DFT results

compound; symmetry; method; result
Ba2CuMgMo2F14; C2/c; r2SCAN+U; total magnetic moment per atom 0.25 Bohr magnetons per atom
BaBe2N2; I4/mcm; r²SCAN; "electric field gradient Vzz at Ba -17.7 ×10²¹ V/m²; EFG asymmetry parameter η at the Ba site 0.00; absolute value of eQV_zz/h at the barium nucleus 101 MHz; highest ν_NQR(Ba) 50.6 MHz; electric field gradient Vzz at Be 1.26 ×10²¹ V/m²; EFG asymmetry parameter η at the Be site 0.11"
ZnAl2S4; P-42m; r²SCAN; "hole effective mass in the ab plane 0.86 m_0; hole effective mass along the c axis 5.0 m_0"
RhGaSn; F-43m; r²SCAN; ΔHf -0.41 eV/atom
MgCoF4; I-42m; HSE; maximum absolute site-projected moment within Co spheres 2.65 μB
Mg5Ag4In; P4/mmm; r²SCAN; "Re(ε) at 633 nm -25; optical dielectric constant (imaginary part, 633 nm) 16"
La4Pd12Cu; Im-3m; r²SCAN; "second-order elastic constant C11 169 GPa; second-order elastic constant C12 96.1 GPa; second-order elastic constant C44 30.9 GPa"
Cu2MgInS4; I-42m; HSE; calculated band gap 0.00 eV
La2Pd3Si3; Pmmn; r²SCAN; N(EF) 0.57 per eV per atom
Ni2MnSnO6; R3; HSE; "maximum absolute site-projected moment within Mn spheres 2.69 μB; maximum absolute site-projected moment within Ni spheres 1.69 μB"
CaCuO2; P2_1/c; r2SCAN shifted to the HSE06 gap; "direct optical absorption onset E_onset at 1 μm⁻¹ 3.48 eV; calculated absorption onset energy minus bandgap 0.08 eV; direct optical absorption onset E_onset at 10 μm⁻¹ 3.53 eV; 589 nm absorption coefficient due to k-conserving transitions 0.00 per μm; ideal solar conversion efficiency of a 0.5 micron thick PV cell without phonon-assisted absorption 1.4 %"
MnPdSi; P-62m; r²SCAN; total magnetic moment per atom 0.00 Bohr magnetons per atom